Simulation summary

Calculations on Cl on C's site in C (space group Fd-3m) (charge -1, 2 unpaired electrons) with r2SCAN meta-GGA yield an on-site force constant of Cl along the softest direction of 21.6 eV/Å², a Cl self-force constant in the principal direction of intermediate stiffness of 25.8 eV/Å² and a largest eigenvalue of the on-site force-constant matrix of Cl of 26.3 eV/Å².
With r2SCAN meta-GGA, we obtain for Cl on N's site in wurtzite GaN (space group P63mc) (charge +2) an on-site force constant of Cl along the softest direction of 9.2 eV/Å², a Cl self-force constant in the principal direction of intermediate stiffness of 9.3 eV/Å² and a largest eigenvalue of the on-site force-constant matrix of Cl of 9.3 eV/Å².
With DFT (PBEsol), we obtain for a Cl-on-C substitution (Cl_C) in 3C-silicon carbide (in the q = +1 charge state) (remark: from a small supercell, whose images affect the defect strongly) an onsite force constant Φii of the chlorine atom along any direction of 9.0 eV/Å².